First-principles data

Compound; Theory; Remark; Thermochemical threshold energy at 0 K [eV]
gas-phase electron-impact dissociative ionization e + SiH₃(NSi₂H₆) → SiH₃⁺ + NSi₂H₆ + 2e; r²SCAN-D4//ωB97X-D3(BJ); not checked against measurements; 12.63